With GGA-PBEsol, we obtain for HfSr$_2$Se$_4$ in Pbam a cell volume per atom of 27.3 Å³/atom.

With HSE12s+SOC, we obtain for InPd$_2$W in P4/mmm a cell volume per atom of 16.0 Å³/atom.

With r²SCAN, we obtain for rhombohedral Sb a lowest q = 0 optical phonon frequency ν$_{opt}$ (minus sign if imaginary) of 115.0 cm⁻¹.

Calculations on Ga2AlP2Sb in P3m1 (at 6 GPa) with r²SCAN yield an a-axis length of 3.925 Å, a cell length c of 9.646 Å, a ρ$_{calc}$ of 4.519 g/cc, an average nearest-neighbor distance of 2.356 Å, a shortest center-to-vertex distance in the Ga coordination polyhedron of 2.307 Å and a distance from gallium to the furthest atom in its first coordination sphere of 2.576 Å.